Computed values

Calculations on InHI (Immm) with GGA-PBEsol (remark: doubtful) yield a lowest optical phonon frequency at Γ (imaginary shown as negative) of 25.59 cm^-1.
Calculations on Mg4SSe2Te (P-4m2) (-0.8% uniaxial strain along [110]) with r²SCAN yield a lowest optical phonon frequency at Γ (imaginary shown as negative) of 53.75 cm^-1, an average high-frequency dielectric constant of 4.375 and a static refractive index n(0) averaged over directions of 2.092.
With GGA-PBEsol, we obtain for KAsF4 (C2) (+0.75% isotropic strain within the (001) plane) a lowest optical phonon frequency at Γ (imaginary shown as negative) of 72.99 cm^-1, an average high-frequency dielectric constant of 2.211 and a static refractive index n(0) averaged over directions of 1.487.
Calculations on ZrIrCuIn (F-43m) with HSE06 yield a lowest optical phonon frequency at Γ (imaginary shown as negative) of 83.03 cm^-1.
With GGA-PBEsol, we obtain for ordered Si0.625Ge0.375 (P1) a lowest optical phonon frequency at Γ (imaginary shown as negative) of 101.7 cm^-1.
With r²SCAN, we obtain for PtFe3 (R-3m) a lowest optical phonon frequency at Γ (imaginary shown as negative) of 59.86 cm^-1.
With PET-MAD-S 1.6 (machine-learned potential), we obtain for ordered ZnS0.25Se0.75 (Pmmm) a lowest optical phonon frequency at Γ (imaginary shown as negative) of -55.45 cm^-1.
With HSE06, we obtain for Cu3Sn (P63/mmc) (+2.25% shear strain between [1-100] and [11-20]) a lowest optical phonon frequency at Γ (imaginary shown as negative) of 85.92 cm^-1.
Calculations on Zr4LiCu (Cmmm) with PET-OMat-S (machine-learned potential) yield a lowest optical phonon frequency at Γ (imaginary shown as negative) of 95.59 cm^-1.
With r²SCAN, we obtain for tialite (Al2TiO5) (+1% uniaxial strain parallel to [001]) a lowest optical phonon frequency at Γ (imaginary shown as negative) of 154.1 cm^-1, an average high-frequency dielectric constant of 3.852 and a static refractive index n(0) averaged over directions of 1.963. When unstrained Al2TiO5 (orthorhombic, Cmcm) is measured, the refractive index is 1.98 (at 589 nm, least principal value).
With GGA-PBEsol, we obtain for Nb2GaC (R3m) a lowest optical phonon frequency at Γ (imaginary shown as negative) of 113.6 cm^-1.
With HSE06, we obtain for NbV3C4 (Pm-3m) a lowest optical phonon frequency at Γ (imaginary shown as negative) of 232.4 cm^-1.
Calculations on HfRuNiSi2 (I-4m2) with HSE12 yield a lowest optical phonon frequency at Γ (imaginary shown as negative) of 118.5 cm^-1.
Calculations on ordered Mg0.5Cd0.5S0.5Se0.5 (P63mc) with BEEF-vdW yield a lowest optical phonon frequency at Γ (imaginary shown as negative) of 29.03 cm^-1.
With r²SCAN, we obtain for PtPbBiO6 (P312) (+2.4% biaxial strain in the (0001) plane, other dimensions held) a lowest optical phonon frequency at Γ (imaginary shown as negative) of 71.59 cm^-1.
With PET-OMat-S (machine-learned potential), we obtain for SrNi2Si2 (I4/mmm) a lowest optical phonon frequency at Γ (imaginary shown as negative) of 116.8 cm^-1.